Simulation summary

niobium boride Nb3B4 (Immm, no. 71), (010) face, film thickness 6.6 Å by r²SCAN → mean nearest-neighbor separation 2.027 Å, distance between the top and bottom atomic planes of the slab 4.912 Å, smallest interatomic separation 1.751 Å
tantalum tungsten carbide TaWC (P-3m1, no. 164) by PET-OMat-S (machine-learned potential) → single-crystal elastic constant C44 112.1 GPa, Poisson's ratio (Hill) 0.292
Cu-Zn-Ga compound CuZn3Ga (Cmcm, no. 63), (110) face, film thickness 8.1 Å by DFT-LDA → calculated band gap Eg 0.0 eV
Au12CuIn3 (Amm2) by HSE → N(E) within ~0.4 eV of EF 0.252 states/eV per atom